Computed values

[r²SCAN+SOC] Co4NiCu in P-6: N(E) within ~0.2 eV of EF = 0.771 states/eV per atom, highest spin magnetic moment among all atomic sites = 1.896 μ_B, magnitude of the largest atomic orbital magnetic moment = 0.071 μ_B
[r²SCAN] orthorhombic TiTa3B4 in #25, uniaxial strain ε = -1.2% along [001]: V/N = 11.0 A^3/atom
[HSE] orthorhombic Sc3S4 in #65: N(E) within ~0.2 eV of EF = 0.208 states/eV per atom
[PET-OMat-S (machine-learned potential)] Pb2RuTaO6 in P4/mmm: V/N = 13.2 A^3/atom
[r²SCAN] Al3PBi2 in P4/mmm: mass per unit volume = 6.782 g/cc, ⟨dNN⟩ = 2.919 Å, lattice parameter a = 3.332 Å, unit-cell edge length c = 11.69 Å, Al-site bond distance averaged over the first neighbor shell = 3.135 Å
[SevenNet-0 (machine-learned potential)] tetragonal MnRh2In in #123, under biaxial strain of -2% in the (001) plane: frequency of the lowest Γ-point optical mode (negative values denote imaginary frequencies) = 109.7 cm-1
[EAM (force field)] tetragonal CoPt3 in #139 (remark: without LO-TO splitting): ω_max(Γ) = 206 cm-1
[HSE] orthorhombic Ta3Pd in #63: V/N = 17.2 A^3/atom